r2SCAN gives CaSnAs (No. 129) a cell volume per atom of 27.1 Å3/atom. PBEsol predicts that NaTc3O9 (No. 164) has a cell volume per atom of 12.2 Å3/atom. HSE06 gives AuScO2 (R-3m) a cell volume per atom of 13.8 Å3/atom. r²SCAN+rVV10 predicts that beta-platinum(IV) oxide has a cell volume per atom of 10.6 Å3/atom.